Nb3Al2C (P4132); isotropic Eliashberg theory in r2SCAN; superconducting temperature by isotropic Eliashberg theory in r2SCAN, with any correction for spin-orbit coupling 0.0 K
LaIrO5 (P-1); DFT (r2SCAN) (remark: the magnetic order is undecided); net magnetic moment 0.0 μB/atom
RbCd(SCN)3 (P21/c), (001) surface; DFT (r2SCAN); surface energy 0.2 J/m2
ytterbium(II) telluride (Fm-3m); DFT (r2SCAN); net magnetic moment 0.0 μB/atom